Calculated properties

| formula | space group | case | method | electron affinity [eV] |
|---|---|---|---|---|
| K6Si2OS6 (11-1) surface | P21/c, #14 | terminated by a half-occupied layer of K over K, a half-occupied layer of K and S, from the bulk band edges | HSE06 | -0.19 |
| Ag2BeGeS4 (110) surface | I-4, #82 | terminated by a half-occupied layer of AgBe over S, from the bulk band edges | r2SCAN | 4.01 |